## Ca2Ta2O7 [Fd-3m], Ag substituting for Ta, 1 in 8
OFR2 results
remark: doubtful: it includes the strain energy of another functional's geometry
substitutional energy: 11.85 eV